First-principles data

Cu₂ScInS₃Te [P1] was studied in PET-OMat-S (machine-learned potential) (remark: doubtful: the cell and its end members may not have kept one structure), where its mixing energy relative to Cu₂In₂S₃Te and Cu₂Sc₂S₃Te in the C2 structure equals 31.88 meV per atom.